* Al₂C₃Ti₅ MAX phase, v_C⁰ (site 1 of 2), 40-atom supercell, referenced to the pure elements: PET-OMat-S (machine-learned potential) defect formation energy 2.54 eV
* tetragonal Au₂Pd (space group No. 139), v_Au⁰, 27-atom supercell, Au-rich conditions: PBE defect formation energy 1.02 eV
* orthorhombic Ge₃Si₅W₄ (space group No. 38), v_Si⁰ (next to 1 Ge, 4 Si and 5 W), 24-atom supercell, referenced to the pure elements: r2SCAN defect formation energy 2.50 eV
* trigonal AlAs₂Ga₅N₄ (space group No. 156), Alᵢ⁰, 36-atom supercell, referenced to the pure elements: PBEsol defect formation energy 0.31 eV